{"formula": "orthorhombic Nb12Au3Al", "sg": "Pmmm, #47", "xc": "DFT (r2SCAN)", "width of the hyperbolic frequency range [eV]": 0.00, "average imaginary part of the interband relative permittivity (800–2500 nm)": 68}
{"formula": "monoclinic Ba8Mg2Ag", "sg": "C2/m, #12", "xc": "DFT (r2SCAN)", "B/G": 1.88, "speed of sound (longitudinal) [km/s]": 2.31, "shear-wave speed c_s [km/s]": 1.29, "Debye-averaged speed of sound [km/s]": 1.43, "Debye temperature θ_D [K]": 116, "κ_L,min [W/(m·K)]": 0.20}
{"formula": "orthorhombic Ra2CrF6", "sg": "Cmce, #64", "xc": "r2SCAN+U", "electric field gradient V_zz at Ra [×10²¹ V/m²]": 10.2, "Ra quadrupolar asymmetry parameter η_Q": 0.40, "electric field gradient V_zz at Cr [×10²¹ V/m²]": -2.10, "Cr quadrupolar asymmetry parameter η_Q": 0.46, "absolute value of the nuclear quadrupole coupling constant of chromium [MHz]": 7.62, "highest nuclear quadrupole resonance frequency of chromium [MHz]": 3.94}
{"formula": "NaLiSb2S4", "sg": "C2", "xc": "DFT (r2SCAN)", "energy offset between the first and second valence bands [eV]": 0.85}
{"formula": "9R-barium manganite", "xc": "r2SCAN+U", "dE_g/dP [meV/GPa]": 31.0, "computed ∂E_g/∂(ln V) [eV]": -3.64, "computed volume deformation potential of the minimum direct band gap [eV]": -2.57, "log-log slope of magnetic moment versus volume": 0.42, "bulk modulus B [GPa]": 117}
{"formula": "tetragonal Sr2Pt4GeAs3", "sg": "P-4m2, #115", "xc": "DFT (r2SCAN)", "N(E_F) including spin-orbit coupling [per eV per atom]": 0.51}
{"formula": "orthorhombic CaAg5In7", "sg": "Imm2, #44", "xc": "DFT (r2SCAN)", "average net Bader charge per Ca atom [e]": 1.38, "average net Bader charge per Ag atom [e]": -0.34, "average net Bader charge per In atom [e]": 0.04}
{"formula": "trigonal Sr5Nb4O15", "sg": "P-3c1, #165", "xc": "DFT (r2SCAN)", "niobium 4d occupation number per atom": 2.6, "centroid of the occupied Nb 4d PDOS (E_VBM = 0) [eV]": -3.25, "oxygen 2p occupation number per atom": 5.0, "centroid of the occupied O 2p PDOS (E_VBM = 0) [eV]": -1.81}